DFT results

α-quartz GeO₂, Hf on the Ge site adjacent to Si on the Ge site (Hf_Ge–Si_Ge), charge +1, spin 1/2, about C1 symmetry, nucleus: O with 1 Si at 1.60 Å and 1 Ge at 1.76 Å, 2.53 Å from the atom with the most spin
functional: DFT-HSE06
remark: HSE06, which gave the structure, may spread the hole too far
local p-channel spin population (PAW-sphere projection): 0.120 electrons

transition state for diffusion of N into the Si-terminated C49-TiSi2(021) surface, axes a < c < b, 1.2 N atoms/nm², between its most stable site on the surface and that up to 2.37 Å deep
functional: rev-vdW-DF2
remark: the real surface would probably be partly covered by its own adatoms
Δr_max (host atoms): 0.52 Å
host deformation energy: 1.11 eV

monoclinic HfO₂ [P2₁/c, no. 14], C on the O site adjacent to La on the Hf site (C_O–La_Hf), O site type: 4 × Hf at mean 2.20 Å, spin polarization 1 μB at q = -2 and 0 μB at q = -3, metastable minimum used for q = -3
functional: DFT-r2SCAN
remark: the pair isn't bound at some charges
ΔQ (-2/-3): 2.75 amu^½ Å
peak atomic displacement for the -2/-3 charge-state pair: 0.11 Å

HfI₄ adsorbed at the bare (100) face of cubic TaN, distorted, not dissociated, surface concentration 0.65E14 cm-2
functional: rev-vdW-DF2
remark: the same calculation in r2SCAN+rVV10 missed its lab check; distant slab atoms move, so it may depend on the cell's size; the thin slab distorts; the surface is metastable, as it has a lower form
Ead (negative values indicate attraction to the surface): -4.09 eV

amorphous ternary oxide containing indium and gallium in a mole ratio of 1 to 2, O atom (bonded to 3 Ga; 2.50 Å from the defect) at an O vacancy (charge +2; the missing O was bonded to 1 In and 2 Ga; nearest metals Ga at 1.7 Å, Ga at 2.0 Å, In at 2.5 Å, Ga at 3.0 Å and Ga at 3.0 Å)
functional: LAK on r2SCAN geometries
remark: such values missed their lab check; a learned potential made the glass
nuclear quadrupole coupling constant C_Q of ¹⁷O: 5.41 MHz

a 6-atom Nb cluster on bare Si(100), with buckled dimers (p(2×2)), lowest form found, unreacted with the surface
functional: DFT-PBEsol
remark: the same calculation in r2SCAN+rVV10 missed its lab check; an atom lies within the surface; rests on an intact structure that is metastable against reacting with the surface; the flat form isn't level
per-atom energy with the bulk metal as zero: 0.58 eV
energy required to break up into separate 4- and 2-atom clusters on the surface: 1.29 eV

reaction CH* → C* + H* on Al/Cu-terminated θ-CuAl2(101)
functional: r2SCAN+rVV10//rev-vdW-DF2
remark: the same calculation in rev-vdW-DF2 missed its lab check
activation energy from the adsorbed reactant: 1.44 eV

Mo self-diffusion in bulk Mo
functional: DFT-PBEsol
remark: the same calculation in r2SCAN missed its lab check
migration barrier of the Mo self-interstitial: 0.03 eV